Formula & Symmetry & System & Method & Distance from the Ti atom to its nearest neighbour, S (charge +3) [Å] & Distance from the Ti atom to its nearest neighbour, S (charge +2) [Å] & Distance from the Ti atom to its nearest neighbour, S (charge +1) [Å] \\
\hline
1T-hafnium(IV) sulfide & P$\bar{3}$m1 & point defect Ti$_\text{i}$ & r2SCAN+rVV10 & 2.49 & 2.52 & 2.53 \\